Computed values

r2SCAN meta-GGA gives Zn2Ge2AsP3 (C2, No. 5) (temperature: 300, carriers: electrons, doping: 19) an AMSET electron mobility along the second-best axis at 300 K of 672 cm²/Vs, a fraction of electron scattering due to polar phonons in the pure crystal at 300 K of 79 %, a Fröhlich scattering rate for electrons in the pristine material at 300 K of 5.8 per ps, an AMSET-calculated mobility at 300 K for an electron concentration of 10¹⁹ cm⁻³ of 232 cm²/Vs, an electrical conductivity at an electron concentration of 10¹⁹ cm⁻³ and 300 K (AMSET) of 371 S/cm and an AMSET power factor at 300 K and optimal electron doping along the most favourable axis of 59.2 μW/(cm K²).

r2SCAN meta-GGA gives ZnIn5S8 (F-43m, No. 216) a bulk elastic modulus of 69 GPa.

r2SCAN meta-GGA predicts that GaAl2N3 (Cm) has a lattice contribution to the thermal conductivity at 300 K, maximized over direction (Boltzmann equation, r2SCAN functional) of 155.99 W/mK and an increase in κ_L from natural abundance to isotopically pure at 300 K in r2SCAN of 4.17 %.

Boltzmann equation in r²SCAN gives NaAlSe2 (I4/mcm, No. 140) a mean phonon Γ/ω at 300 K (r2SCAN BTE) of 9.70 %.

r2SCAN meta-GGA gives LaMg4Rh2 (P42/mnm, No. 136) a magnetic moment per atom of 0.00 μ_B/atom.

r2SCAN meta-GGA predicts that LaAg8Al4 (I4/mmm) has a calculated density of 7.83 g/cm³, an energy above the lowest-energy combination of other phases of -3 meV/atom, an E_coh of 3.39 eV/atom and a total DOS at the Fermi energy of 0.36 per eV per atom.

HSE06 hybrid DFT gives Rb2Cd2Si2O7 (C2/c, No. 15) a calculated smallest direct gap of 4.28 eV.

r2SCAN meta-GGA predicts that Rb2VF5 (P4/mmm) has a max. atomic moment of 1.51 μ_B, a magnetic polarization J of 0.00 T and a min(E_non-FM) − E_FM of -17 meV per magnetic atom.

r2SCAN meta-GGA predicts that Sr2Au3Bi (Fmmm) has a mean atomic volume of 27.8 Å³ per atom.

r²SCAN+D4 gives AlTe (R3m, No. 160) an E_f of -0.44 eV/atom.

r2SCAN meta-GGA gives the (100) surface of BaY2ZnO5 (Pnma) a surface energy per unit area of 1.19 J m-2.

Eliashberg theory (on r²SCAN's linear response, with PBEsol's spin-orbit correction) gives MgHf3N4 (R-3m) (spin-orbit: if heavy) a clean-limit coherence length (r2SCAN, with any SOC correction) of 47 nm, a r2SCAN pairing gap variation over the Fermi surface, with spin-orbit correction if any of 51 % and a λ⟨ω²⟩ (r2SCAN, with any SOC correction) of 1090 meV².

HSE06 hybrid DFT predicts that Cu2HgSiSeS3 (Cm) has a calculated smallest direct gap of 1.40 eV.

Boltzmann equation in PET-MAD, on a structure that the potential relaxed and DFT didn't gives YScO3 (Pnma, No. 62) (temperature: 300) a κ_C/(κ_P + κ_C) at 300 K (phonon BTE, ML potential) of 12.42 %, a MLIP-BTE ratio of four-phonon to total scattering for heat-conducting modes at T = 300 K of 6.2 %, a phonon mean free path at 50% cumulative lattice thermal conductivity at 300 K (BTE, machine-learning potential) of 23.5 nm, an a-axis lattice thermal conductivity at 300 K (BTE, machine-learned potential) of 3.74 W/mK, a κ_L along b at 300 K (BTE, MLIP) of 4.80 W/mK and a MLIP-based BTE lattice thermal conductivity along c at 300 K of 5.02 W/mK. As measured, YScO3 (cubic sesquioxide, Ia-3) has a thermal conductivity of 4.1 W/(m K) (single crystal, undoped).

r2SCAN meta-GGA predicts that V3N2 (Pmn21, No. 31) has a calculated density of 6.18 g/cm³, an energy above the lowest-energy combination of other phases of 79 meV/atom, an E_coh of 5.84 eV/atom and a total DOS at the Fermi energy of 0.50 per eV per atom.

Ziman's formula (on r²SCAN's electron-phonon coupling, with PBEsol's spin-orbit correction) gives Zr2SnGe3 (Pmma) a relative increase in electron-phonon resistivity with temperature at 300 K in r²SCAN (spin-orbit correction included, if any) of 0.365 % per K.

r2SCAN meta-GGA predicts that RbNaMg3O4 (Cm, No. 8) has a magnetic moment per atom of 0.00 μ_B/atom.

r2SCAN meta-GGA gives Gd4Te7 (P-4m2, No. 115) an E_f of -1.47 eV/atom.

Boltzmann equation in r²SCAN predicts that CsLuCdTe3 (Cmcm, No. 63) has a ratio of coherence conductivity κ_c to total lattice thermal conductivity κ_L at 300 K (BTE with the r2SCAN functional) of 7.86 %, a κ_L,max/κ_L,min at 300 K (r2SCAN, BTE) of 4.07, a r2SCAN BTE phonon thermal conductivity κ_ph in the direction of poorest heat conduction at 300 K of 0.33 W/mK, a mean phonon Γ/ω at 300 K (r2SCAN BTE) of 2.47 % and a κ_l,avg at T = 300 K (r²SCAN) of 0.835 W/mK.

r2SCAN meta-GGA predicts that Pd2Te (Pnma, No. 62) has a photon-energy span of the hyperbolic band of 0.00 eV, a CIE 1976 a,b chroma of 6, a CIELAB L* of 76, an a* (+ red, − green) of 3, a CIE b* of 5 and a minimum ħω_p over polarizations of 3.24 eV.

DD-r²SCANH with spin-orbit coupling predicts that Ba2YBiO6 (R-3, No. 148) has a DD-r2SCANH minimum direct gap minus fundamental gap of 0.00 eV.

r2SCAN meta-GGA gives La2Ir5B4 (Fmmm, No. 69) a mean atomic volume of 14.5 Å³ per atom.

r2SCAN meta-GGA predicts that Cr2TeO6 (P42/mnm, No. 136) has an E_f of -1.89 eV/atom.

r2SCAN meta-GGA predicts that a (113) slab of Mg2NiIn8 (P4/mmm, No. 123) (no spin) has a WF of 3.94 eV.